First-principles data

formula; space group; functional; net magnetic moment μ [μ_B/atom]
Ca2Eu2Mg2N; I41/amd; r2SCAN+rVV10; 2.12
olivine-type CaYGaO4; Pnma; DFT-HSE06; 0.00
SrIrGa3; I4mm; DFT-r2SCAN; 0.00
TlPb15Se16; Im-3m; r2SCAN+rVV10; 0.00